Calculations on the (11-20) surface of CsRhSe2 (cesium rhodium selenide) in #160 (7.8 Å thick film) with GGA-PBEsol yield a valence band maximum below the vacuum level of 3.2 eV.
Calculations on ordered Cd0.5Zn0.5O(010) in #36 (12.6 Å thick film) with GGA-PBEsol yield a valence band maximum below the vacuum level of 5.5 eV.
Calculations on the (100) surface of NaBeP (sodium beryllium phosphide) in #129 (11.2 Å thick film) with GGA-PBEsol yield a valence band maximum below the vacuum level of 3.7 eV.
Calculations on the (11-20) surface of CsBr3 (cesium tribromide) in #166 (9.6 Å thick film) with GGA-PBEsol yield a valence band maximum below the vacuum level of 6.1 eV.
With r²SCAN, we obtain for the (101) surface of Ba3Y2O6 in I4/mmm (4.3 Å film) a valence band maximum below the vacuum level of 4.1 eV.
With r²SCAN, we obtain for the (010) surface of Cu2HgSiS3Se in Cm (11.6 Å film) a valence band maximum below the vacuum level of 5.7 eV.
Calculations on the (100) surface of CdHg2Zn2Te5 (cadmium mercury zinc telluride) in #119 (8.9 Å thick film) with HISS yield a valence band maximum below the vacuum level of 5.7 eV.
With r²SCAN, we obtain for the (100) surface of InRhO3 (indium rhodium oxide) in #62 (8.1 Å thick film) a valence band maximum below the vacuum level of 5.3 eV.
Calculations on the (100) surface of Rb2AgAuH6 (rubidium silver gold hydride) in #139 (11.7 Å thick film) with HSE yield a valence band maximum below the vacuum level of 5.2 eV.
Calculations on the (001) surface of NaCuZrTe3 (sodium copper zirconium telluride) in #62 (10.8 Å thick film) with r²SCAN yield a valence band maximum below the vacuum level of 4.7 eV.
Calculations on a 2D slab of ScBiSb2Se6 in #8 (1 layer thick) with rVV10 (remark: doubtful) yield a valence band maximum below the vacuum level of 5.5 eV.
Calculations on Cd2HgSeTe2(010) in #36 (11.7 Å thick film) with HSE12 yield a valence band maximum below the vacuum level of 5.9 eV.